Calculated properties

Experimentally, Bi2S3 (Pnma) has a band gap of 1.27 eV. HSE06@PBE predicts that bismuth sulphide (R-3m, no. 166) has a theoretical bandgap energy of 1.06 eV.
HSE predicts that lithium orthoantimonate (Pmn21, no. 31) has a theoretical bandgap energy of 4.38 eV.